DFT results

amorphous multicomponent oxide with In, Ga and Zn cations in a mole ratio of 1:4:1, O atom (bonded to 1 In and 2 Ga; 2.89 Å from the defect) at interstitial H (charge +1; as a hydroxyl; nearest metals Ga at 2.3 Å, Zn at 2.4 Å, Zn at 2.4 Å, Ga at 2.7 Å and Ga at 3.0 Å) by r2SCAN (remark: not checked against measurements; a learned potential made the glass; without the cell's charged background, about 0.2 eV higher per unit of positive charge; with the core hole its sign may differ) => initial-state O 1s binding-energy shift (relative to its element's mean in the defect-free film) -0.26 eV, initial-state O 1s binding-energy shift (relative to the same atom without the defect) -0.05 eV